First-principles data

- N2O2Pt (space group R-3m), at 2 gigapascals: SevenNet-l3i5+D3(BJ) (machine-learned potential) (remark: without LO-TO splitting) ω_max(Γ) 2447 1/cm
- GeSe5Sn4 (space group I4): GGA-PBEsol (remark: without LO-TO splitting) ω_max(Γ) 137 1/cm
- omega-phase titanium, uniaxially strained by +1.2% along [1-100]: r²SCAN (remark: without LO-TO splitting) ω_max(Γ) 234 1/cm
- P2YZr (space group R-3m): GGA-PBEsol (remark: without LO-TO splitting) ω_max(Γ) 345 1/cm
- ScSn2Zr3 (space group P-4m2): MACE-MPA-0 (machine-learned potential) (remark: without LO-TO splitting) ω_max(Γ) 218 1/cm
- Sr2PtCo3 (space group R-3m): HSE06 (remark: without LO-TO splitting) ω_max(Γ) 173 1/cm
- La3Sb2Te (space group P-3m1): GGA-PBEsol (remark: without LO-TO splitting) ω_max(Γ) 148 1/cm
- Mg3RhGa2 (space group Immm), +2% uniaxial strain along [100]: HSE06 (remark: doubtful: it relaxed to a cell whose proportions differ from the given one's by over 8%; without LO-TO splitting) ω_max(Γ) 289 1/cm